Simulation summary

Calculations on Ti2VAl [P42/mmc] (double counting: fixed, bands: pbesol, kelvin: 600) with PBEsol+DMFT at 600 K with a fixed double counting, paramagnetic yield a paramagnet's gap by DMFT of 0.0 eV, a mass enhancement by DMFT of 1.45, an electronic heat capacity coefficient γ by DMFT, per formula unit of 26.9 mJ/(mol K²), a paramagnet's largest lasting local moment along one axis by DMFT of 0.82 μB and a largest instantaneous local moment along one axis by DMFT of 2.10 μB.
Calculations on Ti6MnSb [Pm-3] (double counting: fixed, bands: pbesol, kelvin: 600) with PBEsol+DMFT at 600 K with a fixed double counting, paramagnetic yield a paramagnet's gap by DMFT of 0.0 eV, a lasting local moment by DMFT of 2.29 μB and an instantaneous local moment by DMFT of 2.94 μB.